First-principles data

At the r2SCAN meta-GGA level, GdCuGa3 [#107] shows a 5d orbital population per Gd atom (occupied states) of 2.2, a barycentre of the filled part of the Gd 5d band referenced to the Fermi energy of -2.53 eV, a 4f orbital population per Gd atom (occupied states) of 7.1, a barycentre of the filled part of the Gd 4f band referenced to the Fermi energy of -5.60 eV, a 3d orbital population per Cu atom (occupied states) of 9.7 and a barycentre of the filled part of the Cu 3d band referenced to the Fermi energy of -3.73 eV.
According to r2SCAN+U+rVV10, RbTl3Mn2Cl9 [#164] has a 4p orbital population per Rb atom (occupied states) of 6.0, a barycentre of the filled part of the Rb 4p band referenced to the Fermi energy of -9.78 eV, a 6s orbital population per Tl atom (occupied states) of 2.0, a barycentre of the filled part of the Tl 6s band referenced to the Fermi energy of -3.72 eV, a 6p orbital population per Tl atom (occupied states) of 0.7 and a 3d orbital population per Mn atom (occupied states) of 5.1.
According to r2SCAN meta-GGA, MgAu2Al2 [Pmmn] has a 5d orbital population per Au atom (occupied states) of 9.6, a barycentre of the filled part of the Au 5d band referenced to the Fermi energy of -5.73 eV, a 3p orbital population per Al atom (occupied states) of 2.5 and a barycentre of the filled part of the Al 3p band referenced to the Fermi energy of -3.63 eV.
According to r2SCAN meta-GGA, FePd [#129] has a 3d orbital population per Fe atom (occupied states) of 6.6, a barycentre of the filled part of the Fe 3d band referenced to the Fermi energy of -3.38 eV, a 4d orbital population per Pd atom (occupied states) of 9.3 and a barycentre of the filled part of the Pd 4d band referenced to the Fermi energy of -3.13 eV.
At the r2SCAN+U+rVV10 level, Bi2CuF12 [#2] shows a 6s orbital population per Bi atom (occupied states) of 0.9, a centre of gravity of the occupied Bi 6s states with respect to the top of the valence band of -8.65 eV, a 6p orbital population per Bi atom (occupied states) of 0.8, a centre of gravity of the occupied Bi 6p states with respect to the top of the valence band of -4.01 eV, a 3d orbital population per Cu atom (occupied states) of 9.0 and a centre of gravity of the occupied Cu 3d states with respect to the top of the valence band of -2.74 eV.
According to r2SCAN+U+rVV10, Rb3NaMn2Br8 [P-3m1] has a 4p orbital population per Rb atom (occupied states) of 6.0, a centre of gravity of the occupied Rb 4p states with respect to the top of the valence band of -9.70 eV, a 3d orbital population per Mn atom (occupied states) of 5.2, a centre of gravity of the occupied Mn 3d states with respect to the top of the valence band of -2.79 eV, a 4p orbital population per Br atom (occupied states) of 5.7 and a centre of gravity of the occupied Br 4p states with respect to the top of the valence band of -1.48 eV.
At the r2SCAN meta-GGA level, Ti3WB4 [#6] shows a 3d orbital population per Ti atom (occupied states) of 2.9, a barycentre of the filled part of the Ti 3d band referenced to the Fermi energy of -2.03 eV, a 5d orbital population per W atom (occupied states) of 4.9, a barycentre of the filled part of the W 5d band referenced to the Fermi energy of -3.04 eV, a 2p orbital population per B atom (occupied states) of 2.6 and a barycentre of the filled part of the B 2p band referenced to the Fermi energy of -3.94 eV.
At the r2SCAN meta-GGA level, DyAuAl [#62] shows a 5d orbital population per Dy atom (occupied states) of 2.1, a barycentre of the filled part of the Dy 5d band referenced to the Fermi energy of -2.53 eV, a 5d orbital population per Au atom (occupied states) of 9.5, a barycentre of the filled part of the Au 5d band referenced to the Fermi energy of -5.47 eV, a 3p orbital population per Al atom (occupied states) of 2.5 and a barycentre of the filled part of the Al 3p band referenced to the Fermi energy of -2.72 eV.
At the r2SCAN meta-GGA level, CaPd3Si2 [C2/m] shows a 4d orbital population per Pd atom (occupied states) of 9.3, a barycentre of the filled part of the Pd 4d band referenced to the Fermi energy of -3.76 eV, a 3p orbital population per Si atom (occupied states) of 3.0 and a barycentre of the filled part of the Si 3p band referenced to the Fermi energy of -3.45 eV.
According to r2SCAN+U, NaNi2O4 [#7] has a 3d orbital population per Ni atom (occupied states) of 8.0, a centre of gravity of the occupied Ni 3d states with respect to the top of the valence band of -4.04 eV, a 2p orbital population per O atom (occupied states) of 4.9 and a centre of gravity of the occupied O 2p states with respect to the top of the valence band of -3.65 eV.
At the r2SCAN meta-GGA level, V4ZnGaC2 [#187] shows a 4p orbital population per Ga atom (occupied states) of 2.3, a barycentre of the filled part of the Ga 4p band referenced to the Fermi energy of -3.58 eV, a 2p orbital population per C atom (occupied states) of 3.3 and a barycentre of the filled part of the C 2p band referenced to the Fermi energy of -4.67 eV.
At the r2SCAN+rVV10 level, La4AuSe3 [#13] shows a 4p orbital population per Se atom (occupied states) of 4.4 and a barycentre of the filled part of the Se 4p band referenced to the Fermi energy of -4.20 eV.